dolomite-type MgSrC<sub>2</sub>O<sub>6</sub> was studied in r²SCAN+D3(BJ) (remark: doubtful), where its hole effective mass m<sub>h</sub>* harmonically averaged over directions equals 3.893 m_e. Al<sub>3</sub>Ga<sub>4</sub>N<sub>7</sub> (R3m, No. 160) was studied in PET-OMat-S (machine-learned potential), where its mean atomic volume equals 9.2 Å3/atom.